1T-titanium diselenide by LDA => average DOS within approximately ±0.2 eV of the Fermi level 0.329 states/eV per atom, mean carrier speed at the Fermi energy 4.248 10⁵ m/s
HfNbN2 (P-6m2) by PBE => average DOS within approximately ±0.2 eV of the Fermi level 0.414 states/eV per atom, mean carrier speed at the Fermi energy 3.569 10⁵ m/s, isotropic shear modulus μ (Hill approximation) 170.1 GPa, Hill-averaged Young's modulus 422.0 GPa, single-crystal elastic constant C11 504.6 GPa, single-crystal elastic constant C12 167.2 GPa
HfSi2CGe2 (P3m1) by PBE => average DOS within approximately ±0.2 eV of the Fermi level 0.420 states/eV per atom
La2CoHfO6 (P4/mmm) by PBEsol => average DOS within approximately ±0.2 eV of the Fermi level 0.184 states/eV per atom, spin polarisation near the Fermi level -21.00 %, largest atomic spin magnetic moment 0.409 μB
Co4InBi (P-6m2), at 12 GPa by vdW-DF-cx => average DOS within approximately ±0.2 eV of the Fermi level 1.408 states/eV per atom, spin polarisation near the Fermi level -50.07 %, largest atomic spin magnetic moment 0.850 μB
Ni4SiGe3 (Pm), at 6 GPa by PBEsol => average DOS within approximately ±0.2 eV of the Fermi level 0.278 states/eV per atom
HgSiN2 (P3m1), at 2.5 GPa by PBE (remark: doubtful) => average DOS within approximately ±0.2 eV of the Fermi level 0.084 states/eV per atom
LaFePtGe2 (I-4m2), -3% biaxial strain in the (001) plane by PBE => average DOS within approximately ±0.2 eV of the Fermi level 1.112 states/eV per atom, spin polarisation near the Fermi level -37.64 %, largest atomic spin magnetic moment 2.143 μB, strain energy per atom 14.54 meV atom⁻¹, ⟨σ_∥⟩ (tension positive) -3.441 GPa
ZrSnSe4 (P2/m) by LDA => average DOS within approximately ±0.2 eV of the Fermi level 0.263 states/eV per atom
dhcp aluminum by PBEsol => average DOS within approximately ±0.2 eV of the Fermi level 0.401 states/eV per atom, mean carrier speed at the Fermi energy 13.01 10⁵ m/s
WReS4 (P-6m2), at 6 GPa by optB88-vdW => average DOS within approximately ±0.2 eV of the Fermi level 0.593 states/eV per atom
SnTiS2Te2 (Pm) by optB88-vdW => average DOS within approximately ±0.2 eV of the Fermi level 0.360 states/eV per atom
Li6CS (P-6m2) by optB86b-vdW => average DOS within approximately ±0.2 eV of the Fermi level 0.105 states/eV per atom
Au3Ag3Sn2 (Pmm2), at 5 GPa by PBEsol => average DOS within approximately ±0.2 eV of the Fermi level 0.306 states/eV per atom
TiMoN2 (Pmm2) by PBEsol (remark: doubtful) => average DOS within approximately ±0.2 eV of the Fermi level 0.080 states/eV per atom
VNiP (F-43m) by r²SCAN => average DOS within approximately ±0.2 eV of the Fermi level 0.649 states/eV per atom, mean carrier speed at the Fermi energy 1.585 10⁵ m/s, spin polarisation near the Fermi level 88.81 %, largest atomic spin magnetic moment 1.835 μB